SnZnCuLiS2Se2 (space group P1) by ωB97X (remark: doubtful: the cell isn't fully relaxed) -> ΔE_mix vs. C2 Cu2ZnSnS2Se2 and C2 Li2ZnSnS2Se2 0.561 meV per atom